Q: What does HSE06 hybrid DFT give for substitutional Zn on the Al site paired with substitutional Ti on the Al site in w-AlN (charge -1, spin 1/2, about Cs symmetry, nucleus: Al with 4 N at 1.85 to 1.90 Å, 3.19 Å from the atom with the most spin, mean of 2 alike) (remark: the isotropic part lacks core polarization)?
A: The principal ²⁷Al hyperfine value (smallest in size) is 9.91 MHz, the principal ²⁷Al hyperfine value (middle in size) is 10.7 MHz and the principal ²⁷Al hyperfine value (largest in size) is 13.2 MHz.

Q: What does HSE06 hybrid DFT give for substitutional F on the O site paired with substitutional Al on the Si site in HfSiO4 (space group I41/amd) (charge -1, spin 1/2, about Cs symmetry, nucleus: Al with 3 O at 1.70 Å and 1 F at 1.74 Å, part of the defect, 3.84 Å from the atom with the most spin) (remark: this charge is never the stable one; the isotropic part lacks core polarization)?
A: The principal ²⁷Al hyperfine value (smallest in size) is -0.01 MHz, the principal ²⁷Al hyperfine value (middle in size) is -0.46 MHz and the principal ²⁷Al hyperfine value (largest in size) is 0.51 MHz.